Compound & Symmetry & Case & Theory & Result \\
\hline
Zr2CN & R-3m & boron-for-carbon substitution (B_C), B doping level: 14.3% & PBE & density of states within about 0.4 eV of the Fermi level 0.258 states/eV per atom \\
dititanium carbide & Fd-3m & neutral oxygen interstitial defect (O_i), supercell size: 24 atoms & LDA & density of states within about 0.4 eV of the Fermi level 0.522 states/eV per atom \\
Mo3VN4 & P-3m1 & neutral boron interstitial defect (B_i), supercell size: 32 atoms & vdW-DF-cx & density of states within about 0.4 eV of the Fermi level 0.467 states/eV per atom \\
GaNb4Se8 & F-43m & neutral Nb vacancy, 26-atom cell & GFN1-xTB (tight binding) & density of states within about 0.4 eV of the Fermi level 0.958 states/eV per atom \\
MoSi2C3 & P3m1 & neutral Si vacancy (site 4 of 4), 48-atom cell & LDA & density of states within about 0.4 eV of the Fermi level 0.315 states/eV per atom \\
Pd6Si2Ge & P-6 & - & PBEsol & density of states within about 0.4 eV of the Fermi level 0.214 states/eV per atom; energy of mixing from Pd2Ge and Pd2Si in the P-62m structure -12.71 meV/atom \\
Al12Nb & Im-3 & gallium-for-aluminum substitution (Ga_Al), 1 of 24 replaced & TPSS & density of states within about 0.4 eV of the Fermi level 0.460 states/eV per atom \\
Ti2CGe MAX phase & P63/mmc & silicon-for-carbon substitution (Si_C), Si doping level: 25% & optB86b-vdW & density of states within about 0.4 eV of the Fermi level 0.550 states/eV per atom \\
ordered Si2.5Ge1.5C & Cm & antimony-for-silicon substitution (Sb_Si) (site 3 of 5), 1 of 15 replaced & PBE & density of states within about 0.4 eV of the Fermi level 0.183 states/eV per atom \\
AuAg3Mg4 & Im-3m & tin-for-magnesium substitution (Sn_Mg), 1 of 16 replaced & PBEsol & density of states within about 0.4 eV of the Fermi level 0.289 states/eV per atom \\
WCrN2 & P-3m1 & - & PBE & density of states within about 0.4 eV of the Fermi level 0.674 states/eV per atom \\
NiPtCo2Si4 & Pm & aluminum-for-silicon substitution (Al_Si) (site 1 of 4), Al doping level: 6.25% & PBEsol & density of states within about 0.4 eV of the Fermi level 0.303 states/eV per atom \\